When a (001)-oriented slab of Sr-Mg-Zn compound SrMgZn (slab thickness of about 8 Å, indexed in the ordered cell, Sr atoms nearest the surface replaced with Ca) is calculated with LDA+U+SOC, the computed bandgap is 0.0 eV.

When the La-Rh-Ga compound LaRhGa (P4/nmm) is calculated with HSE12s, the computed bandgap is 0.0 eV.